First-principles data

compound & symmetry & theory & remark & density of states N(E) averaged over approximately E$_{F}$ ± 0.2 eV [states/eV per atom] \\
\hline
ordered GaInSe$_{1.5}$Te$_{1.5}$ & P2/m, no. 10 & DFT (LDA) & doubtful: it relaxed to a cell whose proportions differ from the given one's by over 8% & 0.304 \\
ordered RuOI$_{1.5}$Br$_{0.5}$ & C2, no. 5 & r2SCAN+rVV10 & doubtful & 0.473 \\